Calculated properties

We ran PBEsol+U on TiNH in #216 (on the lattice of ZrNH) and found that its calculated lowest direct bandgap is 0.933 eV.